We ran PBEsol on a sheet of germanium(II) selenide (GeSe) and found that its VBM depth below vacuum is 4.3 eV. When MnHfO₃ (space group R3c) is calculated with PBE, the unit-cell edge length a is 5.384 Å and the unit-cell parameter c is 14.47 Å. We ran PBE on a selenium-for-antimony substitution (Se_Sb) in ordered AlAs₀.₆Sb₀.₄ (space group C2) (1 in 6) and found that its calculated max. energy gap near EF is 1.268 eV and its calculated highest occupied to lowest unoccupied eigenvalue gap is 0.000 eV. When a sheet of 3R-niobium(IV) sulfide (3 layers) is calculated with PBE+D3(BJ), the average nearest-neighbor distance is 2.467 Å, the geometric thickness (center to center of the outermost atoms) is 14.99 Å and the average spacing between neighboring layers is 5.926 Å. We ran PBEsol on ThMn₂Ge₂ (space group I4/mmm) and found that its magnetization M is 0.8 μ_B/atom. We ran PBE on a lead-for-aluminum substitution (Pb_Al) in AlBN₂ (space group P3m1) (1 in 9) and found that its unit-cell edge length a is 2.901 Å, its unit-cell parameter c is 4.790 Å, its mean dopant–neighbour distance over the 4 closest atoms is 2.140 Å and its relative change in mean atomic volume is 4.530 %. When a neutral aluminum vacancy defect (Vac_Al) (site 1 of 3) in WAl₅ (space group P6₃22) (36-atom cell) is calculated with PBEsol, the average DOS within approximately ±0.4 eV of the Fermi level is 0.266 states/eV per atom. We ran PBE on CsPbCl₂F (space group Cmmm) and found that its mean Cl–neighbor distance (2 nearest neighbors) is 2.917 Å.